Calculations on ordered Si0.25Ge0.75 (space group P-4m2) with PET-OMat-S (machine-learned potential) yield a bulk elastic modulus of 64 GPa.
With r²SCAN, we obtain for MoWO6 (space group P4mm) (remark: doubtful) a direction-averaged hole mass m_h (harmonic mean) of 1.603 m₀.